Computed values

| Formula | Space group | System | Theory | Result |
|---|---|---|---|---|
| MnFeGe | Pmmn | +2.4% biaxial strain in the (001) plane, other dimensions held | DFT (PBEsol) | net magnetization 1.63 μB per atom |
| V3Si | I-4 | on the lattice of Nb3Si | hybrid DFT (HSE06) | average DOS within approximately ±0.4 eV of the Fermi level 0.599 states/eV per atom |